DFT results

* amorphous AlYSiHfOxNy (Al:Y:Si:Hf = 45:24:19:12, O:N = 81:19): r2SCAN+rVV10 (remark: a learned potential made the glass) harmonic heat capacity (500 K) 0.630 J/(g K), harmonic heat capacity (600 K) 0.661 J/(g K)
* amorphous As0.5Se0.5: r2SCAN+rVV10 (remark: a learned potential made the glass) harmonic heat capacity (100 K) 0.225 J/(g K), harmonic heat capacity (150 K) 0.269 J/(g K), harmonic heat capacity (200 K) 0.290 J/(g K), harmonic heat capacity (250 K) 0.301 J/(g K), harmonic heat capacity (300 K) 0.308 J/(g K), harmonic heat capacity (400 K) 0.315 J/(g K)
* amorphous Mo68Si6Ta26: r2SCAN (remark: a learned potential made the glass; some cells are partly ordered) harmonic heat capacity (100 K) 0.140 J/(g K), harmonic heat capacity (150 K) 0.175 J/(g K), harmonic heat capacity (200 K) 0.192 J/(g K), harmonic heat capacity (250 K) 0.201 J/(g K), harmonic heat capacity (300 K) 0.206 J/(g K), harmonic heat capacity (400 K) 0.211 J/(g K)
* amorphous B22C5Fe73: r2SCAN (remark: a learned potential made the glass) harmonic heat capacity (500 K) 0.532 J/(g K), harmonic heat capacity (600 K) 0.543 J/(g K)
* amorphous Ga0.39Al0.31Zn0.3O1.35: r2SCAN+rVV10 (remark: a learned potential made the glass) density 4.649 g/cm³, Young's modulus 108.279 GPa, mean coordination of the cations 4.393, mean bond length 1.885 Å, formation energy -2.290 eV/atom
* amorphous O0.6La0.2Al0.2, Te substitutional on Al, mean over sites: HSE06 (remark: this method failed its lab check; a learned potential made the glass) effective correlation energy U (charge +2) -1.24 eV, effective correlation energy U (charge +1) 2.61 eV
* amorphous Ge8Sb9Te83: r2SCAN+rVV10 (remark: a learned potential made the glass) harmonic heat capacity (100 K) 0.171 J/(g K), harmonic heat capacity (150 K) 0.187 J/(g K), harmonic heat capacity (200 K) 0.194 J/(g K), harmonic heat capacity (250 K) 0.197 J/(g K), harmonic heat capacity (300 K) 0.199 J/(g K), harmonic heat capacity (400 K) 0.201 J/(g K)
* amorphous Hf50Ti33W17 oxide: r2SCAN+rVV10 (remark: a learned potential made the glass) harmonic heat capacity (500 K) 0.406 J/(g K), harmonic heat capacity (600 K) 0.421 J/(g K)